Ag1 Ca1 Gd1 S3 (space group C2/m) | DFT-r2SCAN | dNN(Ag–S) 2.48 angstrom | dNN(Gd–S) 2.76 angstrom | dNN(Ca–S) 2.93 angstrom
Cs3 Na1 S6 U2 (space group C2/m) | r²SCAN+rVV10 | dNN(U–S) 2.72 angstrom | dNN(Na–S) 2.93 angstrom | dNN(Cs–S) 3.37 angstrom
C7H14ClN10O6Sm (space group P-1) | r²SCAN+rVV10 | dNN(H–Cl) 2.16 angstrom | dNN(Sm–O) 2.30 angstrom
Cs1 O8 (space group C2/m) | DFT-r2SCAN | O–O nearest-neighbor distance 1.23 angstrom | dNN(Cs–O) 3.28 angstrom
NbOIBr (space group C2) | r²SCAN+rVV10 | dNN(Nb–O) 1.83 angstrom | dNN(Nb–Br) 2.59 angstrom | dNN(Nb–I) 2.88 angstrom
C20H28Ag2N4O10S2 (space group P-1) | r²SCAN+rVV10 | dNN(O–H) 0.97 angstrom | dNN(C–H) 1.08 angstrom | dNN(O–N) 1.23 angstrom | dNN(C–N) 1.34 angstrom | C–C nearest-neighbor distance 1.39 angstrom | dNN(C–S) 1.81 angstrom
Ir1 La2 Zn2 (space group C2/m) | DFT-r2SCAN | dNN(Ir–Zn) 2.62 angstrom | Zn–Zn nearest-neighbor distance 2.66 angstrom | dNN(La–Ir) 2.93 angstrom
Cr2MnRu (space group P4mm) | DFT-r2SCAN | dNN(Cr–Ru) 2.57 angstrom | dNN(Cr–Mn) 2.59 angstrom
La2 O2 Se1 (space group I4/mmm) | DFT-r2SCAN | dNN(La–O) 2.37 angstrom | dNN(La–Se) 3.45 angstrom
Mn2Se3S (space group P-3m1) | r²SCAN+rVV10 | dNN(Mn–S) 2.36 angstrom | dNN(Mn–Se) 2.47 angstrom
La5 P2 Sn2 (space group Cmce) | r²SCAN+rVV10 | Sn–Sn nearest-neighbor distance 2.95 angstrom | dNN(La–P) 3.04 angstrom
Al2 Cl8 Ra1 (space group P2/c) | r²SCAN+rVV10 | dNN(Al–Cl) 2.14 angstrom | dNN(Ra–Cl) 3.23 angstrom
Al1 Mg1 Rh2 (space group P4/mmm) | DFT-r2SCAN | dNN(Rh–Al) 2.57 angstrom | dNN(Mg–Rh) 2.68 angstrom
Co5Ir (space group Pmmn) | DFT-r2SCAN | Co–Co nearest-neighbor distance 2.47 angstrom | dNN(Co–Ir) 2.54 angstrom
Sm(NH2SO3)3·2H2O (space group P-1) | r²SCAN+rVV10 | dNN(H–O) 0.97 angstrom | dNN(N–H) 1.02 angstrom | dNN(S–O) 1.45 angstrom | dNN(Sm–O) 2.36 angstrom
S6 Sn2 Te1 (space group P-31m) | r²SCAN+rVV10 | dNN(Sn–S) 2.58 angstrom | dNN(Te–S) 2.67 angstrom
LaMn6GaGe5 (space group Amm2) | DFT-r2SCAN | Ge–Ge nearest-neighbor distance 2.45 angstrom | dNN(Mn–Ge) 2.58 angstrom | dNN(Mn–Ga) 2.59 angstrom | dNN(La–Ge) 2.91 angstrom
Cs1 S3 Sm1 Sn1 (space group P21/m) | r²SCAN+rVV10 | dNN(Sn–S) 2.51 angstrom | dNN(Sm–S) 2.74 angstrom | dNN(Cs–S) 3.48 angstrom
Mo1 O12 Rb2 Ta3 (space group R-3m) | DFT-r2SCAN | dNN(Mo–O) 1.90 angstrom | dNN(Ta–O) 1.97 angstrom | dNN(Rb–O) 3.22 angstrom
C20H28MgNa2O26 (space group C2/m) | r²SCAN+rVV10 | dNN(H–O) 0.97 angstrom | dNN(H–C) 1.08 angstrom | dNN(C–O) 1.22 angstrom | C–C nearest-neighbor distance 1.39 angstrom | dNN(Mg–O) 2.03 angstrom | dNN(Na–O) 2.28 angstrom
Mg1 Rh8 Y3 (space group R3m) | DFT-r2SCAN | Rh–Rh nearest-neighbor distance 2.61 angstrom | dNN(Y–Rh) 3.00 angstrom | dNN(Mg–Rh) 3.02 angstrom
C13H20ClGaN2O2 (space group P-1) | r²SCAN+rVV10 | dNN(H–C) 1.08 angstrom | dNN(C–O) 1.29 angstrom | dNN(N–C) 1.32 angstrom | dNN(Ga–O) 1.89 angstrom | dNN(Ga–Cl) 2.24 angstrom
La1 O6 Ta2 (space group C2/m) | DFT-r2SCAN | dNN(Ta–O) 1.89 angstrom | dNN(La–O) 2.39 angstrom
Zn (space group C2/m) | DFT-r2SCAN | Zn–Zn nearest-neighbor distance 2.58 angstrom